DFT results

## ordered W0.5Mo0.5Te2, atomically thin sheet
PBEsol results
density of states within about 0.2 eV of the Fermi level: 0.175 states/eV per atom

## L12 Ni3Ge in Pm-3m
MS2 results
remark: doubtful
density of states within about 0.2 eV of the Fermi level: 0.542 states/eV per atom